monoclinic HfCs2Cl4Br2 (C2/m, #12), (001) slab, 12.2 Å thick film
functional: HSE06 hybrid DFT
mean nearest-neighbour distance: 2.766 Å
film thickness (nucleus to nucleus): 9.547 Å
shortest interatomic distance: 2.445 Å